Formula  Symmetry  System  lab value  Method  Remark  Result
Ni2Zr2Sc(100)  No. 127  7.3-Å-thick slab  -  HSE12s  -  electron work function 3.81 eV
LiLa2FeO6  R-3  Ti substituting for La, 1 in 8  -  r2SCAN+rVV10  not the ground state  substitution energy E_sub 2.66 eV
Ga4As3Sb  Pmm2  Ge substituting for As (site 1 of 2), 1 in 12  -  DFT-PBEsol  -  calculated energy gap between occupied and unoccupied states 0.000 eV
La6CaTe8  No. 139  V(La)⁰ defect, 30 atoms per supercell  -  DFT-PBEsol  doubtful  DOS within ~0.4 eV of E_F 0.324 states/eV per atom
AuPtRhTi  No. 119  -  -  DFT-PBEsol  -  volume 15.0 Å^3/atom
Ag2Cu3Pd2  No. 8  -  -  SOGGA  -  DOS within ~0.4 eV of E_F 0.304 states/eV per atom; excess enthalpy over a mechanical mixture of C2/m Pd2Ag5 and C2/m Pd2Cu5 53.15 meV atom⁻¹
Nb3S4  No. 176  Br(S) defect (6-fold site), doped with 12.5% bromine  -  WC  -  DOS within ~0.4 eV of E_F 0.419 states/eV per atom
PtCo5Ni6  No. 6  -  -  EAM (force field)  -  bulk modulus K 183 GPa
Pt2TiMgSr(100)  No. 119  8.5-Å-thick slab  -  hybrid DFT (HSE06)  doubtful: it includes the strain energy of another functional's geometry  surface energy γ 1.15 J m⁻²
Zn3Hg2CdTe6  No. 157  -  -  MACE-MPA-0 (machine-learned potential)  -  volume 33.2 Å^3/atom
Sn3CdTe4(110)  No. 123  6.2-Å-thick slab  -  DFT (r2SCAN)  doubtful  DOS within ~0.2 eV of E_F 0.075 states/eV per atom
β-PbO2  P42/mnm  Fe substituting for Pb, 1 in 8  -  GAM  doubtful  substitution energy E_sub 0.73 eV
ZnTi2Ge3  No. 38  -  -  DFT-PBEsol  -  volume 15.3 Å^3/atom
Sn6SiO8  No. 216  Mn(Sn) defect, doped with 8.33% manganese  -  AM05+U  -  calculated widest DOS gap near the Fermi level E_F 1.308 eV; calculated energy gap between occupied and unoccupied states 1.308 eV
Bi5PtSr8  No. 82  V(Sr)⁰ defect (9-fold site), relative to the pure elements, supercell of 28 atoms  -  DFT (r2SCAN)  doubtful: a reported test of magnetic order or of stability may not show what is said of it  formation energy E_f 2.71 eV
cubic Laves phase Co2Ti  -  -  -  optB88-vdW  -  DOS within ~0.4 eV of E_F 1.422 states/eV per atom
GaAlLi2K4P4  No. 23  -  -  DFT (LDA)  -  electron effective mass m* 0.70 m_e
NiCo  -  (001) film, thickness ≈ 8 Å, indexed as {10-11} in the underlying hexagonal cell, Ir substituted for the outermost Co  -  vdW-DF  -  electron work function 5.28 eV
YSeF  No. 129  V(Y)⁰ defect, relative to the pure elements, supercell of 24 atoms  -  r2SCAN+rVV10  -  formation energy E_f 8.72 eV
AgBS2  -  (001) film, thickness: approx. 9 Å, indexing: ordered cell, substitution: Te for outermost S  -  DFT-PBEsol  -  valence band maximum below the vacuum level 5.64 eV
Li9Cs6S2Br13  No. 1  dopants far apart  -  HISS  doubtful: it includes the strain energy of another functional's geometry  pair interaction energy (negative = attractive) 0.004 eV
RuCoSrGe2(100)  No. 119  8.2-Å-thick slab  -  PET-OMat-S (machine-learned potential)  -  surface energy γ 1.32 J m⁻²
HfGeO4  No. 141  -  HfGeO4 (I41/a): bulk modulus = 242 GPa  DFT-PBEsol  -  bulk modulus K 213 GPa
CuPt7  No. 225  Sn(Cu) defect, substitution level 1/4  -  DFT-PBEsol  doubtful  substitution energy E_sub -1.06 eV
Cu3O2F2(010)  No. 14  12.0-Å-thick slab  -  hybrid DFT (HSE06)  doubtful: two programs disagree under PBEsol  net magnetic moment μ 0.43 μB/atom
MnK4Cl6  No. 229  -  -  r2SCAN+rVV10  -  maximum site-projected spin moment 4.567 μ_B
InPd4Sb3  Imm2  (100) surface, 8.1 Å film  -  hybrid DFT (HSE06)  doubtful: it includes the strain energy of another functional's geometry  surface energy γ 0.91 J m⁻²
Ga4In2PAs5  No. 156  -  -  MACE-MPA-0 (machine-learned potential)  -  Hill shear modulus 27.46 GPa; Young's modulus (Voigt–Reuss–Hill average) 71.28 GPa; C11 95.97 GPa; C12 45.81 GPa; C13 29.86 GPa; C33 126.0 GPa
Ga5As4Sb  No. 119  Ga(As)⁰ defect (site 2 of 2), relative to the pure elements, supercell of 30 atoms  -  DFT-PBEsol  -  formation energy E_f 1.73 eV
V4ZnC2S  P-6m2  neutral Zn-on-C antisite, 32-atom cell  -  DFT (LDA)  -  DOS within ~0.4 eV of E_F 0.644 states/eV per atom
Sn12ScLa3  No. 123  -  -  r2SCAN+SOC  -  DOS within ~0.4 eV of E_F 0.528 states/eV per atom
AlPdGd  -  (10-10) film, t ≈ 12 Å, outermost Gd atoms replaced with Y  -  DFT (r2SCAN)  -  net magnetic moment μ 1.64 μB/atom